Simulation summary

| formula | space group | system | functional | remark | result |
|---|---|---|---|---|---|
| orthorhombic PdSi | Pnma | unsupported 1.23-nm-thick nanosheet with (001) faces, made, 16 atomic planes, both surfaces ending in Si 0.73 Å above the adjacent Pd plane as cut | r2SCAN | this method missed its lab check on elements' work functions | electron work function 4.62 eV |
| reaction Rh(MeCp)(chd)(g) + 5/4 chd(g) → Rh(s) + 13/4 C6H6(g) + 11/4 H2(g) | - | chd: 1,3-cyclohexadiene | RPBE//rev-vdW-DF2 | this method missed its lab check, putting depositions too far uphill | reaction energy (electronic) -0.92 eV; reaction free energy ΔG(T = 200 °C, p_i = 1 bar for each gas) -3.71 eV; reaction free energy ΔG(T = 300 °C, p_i = 1 bar for each gas) -4.17 eV; reaction free energy ΔG(T = 400 °C, p_i = 1 bar for each gas) -4.64 eV |